First-principles data

PET-OMAD-S (machine-learned potential) gives B3GaP2Sb2 (Cmm2) a bulk modulus B_0 of 105 GPa.

DFT-PBEsol gives ScIn3S6 (R3) a bulk modulus B_0 of 82 GPa.

PET-OMAD-S (machine-learned potential) gives intermetallic TiV2Ga3 (Cmmm) a bulk modulus B_0 of 139 GPa.

DFT-PBEsol predicts that intermetallic Ti2PtCuAl2 (P-6m2) has a bulk modulus B_0 of 152 GPa.

MACE-MPA-0 (machine-learned potential) gives intermetallic LaTi2Mn3 (P4/mmm) a bulk modulus B_0 of 70 GPa.

MACE-MPA-0 (machine-learned potential) gives ordered Sn0.1Ge0.9 (I-4m2) a bulk modulus B_0 of 67 GPa.

PET-MAD-S 1.6 (machine-learned potential) gives MgLi2TiSe4 (I-4) a bulk modulus B_0 of 33 GPa.

PET-MAD-S 1.6 (machine-learned potential) predicts that potassium gallium selenide (KGaSe2) (I-42d) has a bulk modulus B_0 of 28 GPa.

DFT-PBEsol predicts that sodium silver sulfide (NaAgS) (P4/nmm) has a bulk modulus B_0 of 49 GPa.

DFT-PBEsol gives BaISe (Immm) a bulk modulus B_0 of 20 GPa.

DFT-PBEsol gives intermetallic Hf5Mo (Cmmm) a bulk modulus B_0 of 122 GPa.

PET-MAD-S 1.6 (machine-learned potential) gives Sc6Bi2SbS3 (C2/m) a bulk modulus B_0 of 76 GPa.